crystal; symmetry; case; functional; computed minimum direct band gap [eV]; measured
Zn5MgO6; P3m1; -; HSE06@PBE; 2.812; -
ordered Sn0.75Ge0.25S0.25Se1.75; -; 2D slab, -1% biaxial strain in its plane; HSE06+D3(BJ); 1.199; -
nitratine (NaNO3); R-3c; -; HSEsol; 5.261; -
zinc-blende GaN; F-43m; +2.4% biaxial strain in the (001) plane, other dimensions held; GLLB-SC; 2.491; unstrained GaN (zincblende, F-43m): band gap = 3.23 eV (298 K)
ordered Sn0.5Si0.5O2; Cmmm; +1.6% biaxial strain in the (001) plane; GW (G0W0 from PBE); 3.888; -
GaPb2SbO6; P4/mmm; +2.25% uniaxial strain along [110], other dimensions held; HSE06@PBE; 1.682; -
cubic ZnSe; -; -; PBE0; 3.092; band gap = 2.8 eV (bulk)
Zn4GeSiO8; I-4; +4.5% uniaxial strain along [100]; DFT-PBE; 2.452; -